Computed values

| Compound | Case | Functional | Remark | Result |
|---|---|---|---|---|
| isolated neutral Ar–Ge atom pair | lowest electronic state found, relative to the separated-atom limit | scalar-relativistic PBE0 | not checked against measurements | interaction energy (0.5 Å apart) 1121.1 eV; interaction energy (0.6 Å apart) 607.4 eV; interaction energy (0.7 Å apart) 355.8 eV; interaction energy (0.8 Å apart) 224.4 eV; interaction energy (0.9 Å apart) 148.4 eV; interaction energy (1 Å apart) 100.0 eV |
| isolated neutral Ni–Re atom pair | lowest electronic state found, relative to the separated-atom limit | scalar-relativistic ωB97M-V | not checked against measurements | interaction energy (0.8 Å apart) 406.0 eV; interaction energy (0.9 Å apart) 235.5 eV |
| isolated neutral Zr–Cs atom pair | lowest electronic state found, relative to the separated-atom limit | scalar-relativistic r2SCAN | not checked against measurements; r2SCAN's free Zr atom has a configuration that isn't the lowest in CCSD(T) | interaction energy (1.1 Å apart) 189.5 eV; interaction energy (1.2 Å apart) 131.3 eV; interaction energy (1.3 Å apart) 91.54 eV; interaction energy (1.4 Å apart) 63.44 eV; interaction energy (1.5 Å apart) 44.03 eV; interaction energy (1.6 Å apart) 30.55 eV |
| isolated neutral P–Zn atom pair | lowest electronic state found, relative to the separated-atom limit | scalar-relativistic MP2 | not checked against measurements | interaction energy (1.1 Å apart) 41.26 eV; interaction energy (1.2 Å apart) 27.18 eV; interaction energy (1.3 Å apart) 17.83 eV; interaction energy (1.4 Å apart) 11.49 eV; interaction energy (1.5 Å apart) 7.218 eV; interaction energy (1.6 Å apart) 4.405 eV |
| an isolated pair of neutral Y and La atoms | lowest electronic state found, relative to the separate atoms | scalar-relativistic Hartree-Fock | not checked against measurements | interaction energy (0.8 Å apart) 636.9 eV; interaction energy (0.9 Å apart) 413.2 eV; interaction energy (1 Å apart) 279.2 eV; interaction energy (1.1 Å apart) 191.9 eV; interaction energy (1.2 Å apart) 132.2 eV; interaction energy (1.3 Å apart) 91.46 eV |
| isolated neutral Ba–Ir atom pair | lowest electronic state found, relative to the separated-atom limit | scalar-relativistic r2SCAN | not checked against measurements | interaction energy (0.9 Å apart) 530.9 eV; interaction energy (1 Å apart) 329.6 eV; interaction energy (1.1 Å apart) 204.6 eV |
| isolated neutral Al–W atom pair | lowest electronic state found, relative to the separated-atom limit | scalar-relativistic r2SCAN | not checked against measurements; lacks spin-orbit coupling, which matters here | interaction energy (1.5 Å apart) 13.16 eV; interaction energy (1.6 Å apart) 8.510 eV; interaction energy (1.8 Å apart) 2.886 eV; interaction energy (2 Å apart) 0.083 eV; interaction energy (2.2 Å apart) -1.151 eV; interaction energy (2.4 Å apart) -1.780 eV |
| isolated neutral Ni–Te atom pair | lowest electronic state found, relative to the separated-atom limit | scalar-relativistic ωB97M-V | not checked against measurements | interaction energy (2.2 Å apart) -2.324 eV |
| isolated neutral Kr–Ag atom pair | lowest electronic state found, relative to the separated-atom limit | scalar-relativistic Hartree-Fock | not checked against measurements | interaction energy (0.7 Å apart) 843.3 eV; interaction energy (0.8 Å apart) 520.7 eV; interaction energy (0.9 Å apart) 319.6 eV; interaction energy (1 Å apart) 198.2 eV; interaction energy (1.1 Å apart) 126.0 eV; interaction energy (1.2 Å apart) 82.20 eV |
| isolated neutral Mo–Xe atom pair | lowest electronic state found, relative to the separated-atom limit | scalar-relativistic CCSD(T) | not checked against measurements | interaction energy (0.8 Å apart) 654.1 eV; interaction energy (0.9 Å apart) 420.9 eV; interaction energy (1 Å apart) 279.7 eV; interaction energy (1.1 Å apart) 188.7 eV; interaction energy (1.2 Å apart) 128.0 eV; interaction energy (1.3 Å apart) 88.45 eV |
| isolated neutral Si–Cl atom pair | lowest electronic state found, relative to the separated-atom limit | scalar-relativistic PBE0 | not checked against measurements | interaction energy (0.9 Å apart) 101.5 eV; interaction energy (1 Å apart) 68.41 eV; interaction energy (1.1 Å apart) 44.18 eV; interaction energy (1.2 Å apart) 26.94 eV; interaction energy (1.3 Å apart) 15.23 eV; interaction energy (1.4 Å apart) 7.520 eV |
| isolated neutral Zr–Rh atom pair | lowest electronic state found, relative to the separated-atom limit | scalar-relativistic Hartree-Fock | not checked against measurements | interaction energy (0.7 Å apart) 885.3 eV; interaction energy (0.8 Å apart) 528.8 eV; interaction energy (0.9 Å apart) 311.7 eV; interaction energy (1 Å apart) 185.6 eV; interaction energy (1.1 Å apart) 111.9 eV; interaction energy (1.2 Å apart) 67.88 eV |
| an isolated pair of neutral Li and Co atoms | lowest electronic state found, relative to the separate atoms | scalar-relativistic MP2 | not checked against measurements | interaction energy (1.4 Å apart) 2.036 eV; interaction energy (1.5 Å apart) 1.060 eV; interaction energy (1.6 Å apart) 0.319 eV; interaction energy (1.8 Å apart) -0.654 eV; interaction energy (2 Å apart) -1.142 eV |
| isolated neutral Ni–As atom pair | lowest electronic state found, relative to the separated-atom limit | scalar-relativistic r2SCAN | not checked against measurements | interaction energy (0.25 Å apart) 9516.6 eV; interaction energy (0.3 Å apart) 6243.5 eV; interaction energy (0.35 Å apart) 4192.1 eV; interaction energy (0.4 Å apart) 2834.0 eV; interaction energy (0.45 Å apart) 1986.6 eV; interaction energy (0.5 Å apart) 1441.9 eV |
| isolated neutral S–Sn atom pair | lowest electronic state found, relative to the separated-atom limit | scalar-relativistic LDA | not checked against measurements | interaction energy (0.6 Å apart) 857.0 eV; interaction energy (0.7 Å apart) 513.1 eV; interaction energy (0.8 Å apart) 307.6 eV; interaction energy (0.9 Å apart) 190.1 eV; interaction energy (1 Å apart) 121.5 eV; interaction energy (1.1 Å apart) 79.28 eV |
| an isolated pair of neutral Mg and Si atoms | lowest electronic state found, relative to the separate atoms | scalar-relativistic ωB97M-V | not checked against measurements | interaction energy (1.4 Å apart) 13.06 eV; interaction energy (1.5 Å apart) 9.552 eV; interaction energy (1.6 Å apart) 6.634 eV; interaction energy (1.8 Å apart) 2.727 eV; interaction energy (2 Å apart) 0.636 eV; interaction energy (2.2 Å apart) -0.359 eV |
| isolated neutral Cl–Ar atom pair | lowest electronic state found, relative to the separated-atom limit | scalar-relativistic PBE0 | not checked against measurements | interaction energy (0.45 Å apart) 983.5 eV; interaction energy (0.5 Å apart) 741.6 eV; interaction energy (0.6 Å apart) 454.8 eV; interaction energy (0.7 Å apart) 300.4 eV; interaction energy (0.8 Å apart) 203.3 eV; interaction energy (0.9 Å apart) 133.2 eV |
| an isolated pair of neutral B and O atoms | lowest electronic state found, relative to the separate atoms | scalar-relativistic PBE0 | not checked against measurements | interaction energy (0.05 Å apart) 8368.1 eV; interaction energy (0.07 Å apart) 5372.0 eV; interaction energy (0.1 Å apart) 3242.3 eV; interaction energy (0.125 Å apart) 2298.1 eV; interaction energy (0.15 Å apart) 1694.8 eV; interaction energy (0.2 Å apart) 994.5 eV |
| isolated neutral Si–Sb atom pair | lowest electronic state found, relative to the separated-atom limit | scalar-relativistic MP2 | not checked against measurements; the basis may hold a barely bound electron too tightly | interaction energy (0.4 Å apart) 2496.9 eV |
| isolated neutral K–Y atom pair | lowest electronic state found, relative to the separated-atom limit | scalar-relativistic PBE0 | not checked against measurements | interaction energy (0.6 Å apart) 786.3 eV; interaction energy (0.7 Å apart) 493.7 eV; interaction energy (0.8 Å apart) 319.7 eV; interaction energy (0.9 Å apart) 209.1 eV; interaction energy (1 Å apart) 138.7 eV; interaction energy (1.1 Å apart) 94.78 eV |
| an isolated pair of neutral Ni and Ta atoms | lowest electronic state found, relative to the separate atoms | scalar-relativistic Hartree-Fock | not checked against measurements; lacks spin-orbit coupling, which matters here | interaction energy (1.6 Å apart) 10.91 eV; interaction energy (1.8 Å apart) 6.021 eV; interaction energy (2 Å apart) 2.985 eV |
| isolated neutral Na–Zn atom pair | lowest electronic state found, relative to the separated-atom limit | scalar-relativistic ωB97M-V | not checked against measurements | interaction energy (1.6 Å apart) 5.997 eV; interaction energy (1.8 Å apart) 3.332 eV; interaction energy (2 Å apart) 1.826 eV; interaction energy (2.2 Å apart) 0.953 eV; interaction energy (2.4 Å apart) 0.455 eV; interaction energy (2.6 Å apart) 0.182 eV |
| an isolated pair of neutral La and Tl atoms | lowest electronic state found, relative to the separate atoms | scalar-relativistic CCSD(T) | not checked against measurements | interaction energy (1.1 Å apart) 241.5 eV |
| isolated neutral Al–Xe atom pair | lowest electronic state found, relative to the separated-atom limit | scalar-relativistic r2SCAN | not checked against measurements | interaction energy (1.2 Å apart) 67.84 eV; interaction energy (1.3 Å apart) 49.15 eV; interaction energy (1.4 Å apart) 35.51 eV; interaction energy (1.5 Å apart) 25.52 eV; interaction energy (1.6 Å apart) 18.25 eV; interaction energy (1.8 Å apart) 9.293 eV |